{"compound": "a shorted capacitor of polar (Pca21) Hf0.5Zr0.5O2 (001) between Ti-ended TiN(111) electrodes", "system": "8 cation planes thick, ordered alloy, rock-salt TiN strained to fit the film, abrupt single-domain model, polarization counted from cubic fluorite, polarized from bottom to top, with one O vacancy between cation planes 1 and 2 from the bottom, on a site that is fourfold in the bulk, one per 79 Å², neutral cell, planes counted from the interface that the polarization points away from", "method": "r2SCAN+rVV10", "remark": "not checked against measurements; the film became distorted at an interface", "density of states at the Fermi level in cation plane 7 [per eV per cation]": 0.062, "density of states at the Fermi level in cation plane 8 [per eV per cation]": 0.32}
{"compound": "shorted parallel-plate capacitor made of (0001)-oriented WZ Al0.75Y0.25N and (111)-oriented, niobium-terminated NbN electrodes", "system": "8-cation-layer monodomain film, minority cations ordered in zigzag chains, sharp interfaces, NaCl-type NbN electrodes strained to the film lattice, layer index increasing in the direction of the polarization", "method": "r2SCAN+rVV10", "remark": "not checked against measurements; the electrode is strained by up to 7.4%; an electrode reconstructed", "density of states at the Fermi level in cation plane 7 [per eV per cation]": 0.0064, "density of states at the Fermi level in cation plane 8 [per eV per cation]": 0.038}
{"compound": "shorted capacitor of polar (Pca21) Hf0.5Zr0.5O2 (001) on W(110) and under Mo(110)", "system": "8 cation planes thick, ordered alloy, bcc W and bcc Mo strained to fit the film, abrupt single-domain model, polarization counted from cubic fluorite, polarized toward the top interface, planes counted from the interface that the polarization points away from", "method": "r2SCAN+rVV10", "remark": "not checked against measurements", "density of states at the Fermi level in cation plane 7 [per eV per cation]": 0.0074, "density of states at the Fermi level in cation plane 8 [per eV per cation]": 0.14}
{"compound": "parallel-plate capacitor of wurtzite-type AlN(0001) with both Rh(001) plates grounded", "system": "tFE = 8 cation layers, Rh (fcc) strained to the FE, abrupt interfaces, single domain, P pointing toward higher layer numbers", "method": "r2SCAN+rVV10", "remark": "not checked against measurements", "density of states at the Fermi level in cation plane 7 [per eV per cation]": 0.0080, "density of states at the Fermi level in cation plane 8 [per eV per cation]": 0.014}
{"compound": "parallel-plate capacitor of wurtzite-type Al0.67Sc0.33N(0001) with both Al(111) plates grounded", "system": "8 cation planes thick, ordered alloy with zigzag chains of the rarer cation, fcc Al strained to fit the film, abrupt single-domain model, with 1/3 F added for each outermost cation at its top interface, polarized away from the top interface, planes counted from the interface that the polarization points away from", "method": "r2SCAN+rVV10", "remark": "not checked against measurements; an electrode reconstructed", "density of states at the Fermi level in cation plane 7 [per eV per cation]": 0.0054, "density of states at the Fermi level in cation plane 8 [per eV per cation]": 0.035}
{"compound": "a shorted capacitor of polar (Pca21) Hf0.5Zr0.5O2 (001) between Mo(110) electrodes", "system": "8 cation planes thick, ordered alloy, bcc Mo strained to fit the film, abrupt single-domain model, polarization counted from cubic fluorite, polarized from bottom to top, with one O vacancy between cation planes 3 and 4 from the bottom, on a site that is threefold in the bulk, one per 79 Å², neutral cell, planes counted from the interface that the polarization points away from", "method": "r2SCAN+rVV10", "remark": "not checked against measurements; the defect is spread over several sites", "density of states at the Fermi level in cation plane 7 [per eV per cation]": 0.0097, "density of states at the Fermi level in cation plane 8 [per eV per cation]": 0.17}
{"compound": "a shorted capacitor of polar (Pca21) Hf0.5Zr0.5O2 (001) between C-ended TiC(111) electrodes", "system": "8 cation planes thick, ordered alloy, rock-salt TiC strained to fit the film, single domain, polarization counted from cubic fluorite, planes counted from the interface that the polarization points away from", "method": "r2SCAN+rVV10", "remark": "not checked against measurements; an electrode reconstructed; an interface reacted", "density of states at the Fermi level in cation plane 7 [per eV per cation]": 0.0050, "density of states at the Fermi level in cation plane 8 [per eV per cation]": 0.068}
{"compound": "a shorted capacitor of tetragonal (P4mm) BaTiO3 (001) between V(001) electrodes", "system": "16 cation planes thick, ending in TiO2 below and BaO above, bcc V strained to fit the film, abrupt single-domain model, polarized away from the top interface, planes counted from the interface that the polarization points away from", "method": "r2SCAN+rVV10", "remark": "not checked against measurements; the electrode is strained by up to 5.9%", "density of states at the Fermi level in cation plane 7 [per eV per cation]": 0.0030, "density of states at the Fermi level in cation plane 8 [per eV per cation]": 0.19, "density of states at the Fermi level in cation plane 9 [per eV per cation]": 0.0023, "density of states at the Fermi level in cation plane 10 [per eV per cation]": 0.17, "density of states at the Fermi level in cation plane 11 [per eV per cation]": 0.0024, "density of states at the Fermi level in cation plane 12 [per eV per cation]": 0.21}